DFT results

Ru2IrCo (P-6m2) was studied in DFT (r2SCAN), where its D(E) averaged from about 0.2 eV below to about 0.2 eV above EF equals 0.996 states/eV per atom, its spin polarization near the Fermi level equals 7.90 % and its largest on-site spin moment equals 1.744 μB.

A (10-10)-oriented surface of MnNiSn (#194) (thickness t = 11.2 Å) was studied in DFT (r2SCAN), where its D(E) averaged from about 0.2 eV below to about 0.2 eV above EF equals 0.572 states/eV per atom, its spin polarization near the Fermi level equals -31.65 % and its largest on-site spin moment equals 4.097 μB.